Simulation summary

cubic Rb₂NaBaF₆ (Fm3̄m) | DFT (PBEsol) | formation energy -2.66 eV per atom